Simulation summary

compound  system  functional  remark  surface reaction energy ΔE, each adsorbate in its own cell [eV]
reaction CoCl2* + Si* → CoCl* + SiCl* on Co/Si-terminated CoSi(100) precovered with 13.7 Si per nm²  slab cell with a surface area of 1.17 nm²  r2SCAN+rVV10//rev-vdW-DF2  this method puts whole depositions too far uphill; it may split as it lands; the surface itself rearranges; the layer rearranges into a higher form than its reference, and a lower one may exist; the slab's lower magnetic state isn't used  -1.00